Calculated properties

La on the Hf site paired with the H interstitial in o-hafnia [Pca2$_{1}$, orthorhombic] (charge -1, spin 1/2, about C1 symmetry, nucleus: H with 1 O at 1.61 Å, 2 Hf at 2.21 to 2.48 Å and 1 La at 2.34 Å, part of the defect and with the most spin) was studied in PBEsol on HSE06 geometries (remark: this charge is never the stable one; the electron may be partly the host's own), where its ¹H isotropic hyperfine coupling constant equals 761 MHz, its ¹H anisotropic hyperfine constant b (A∥ = a + 2b) equals 5.04 MHz and its local spin population from Voronoi analysis equals 0.456 electrons.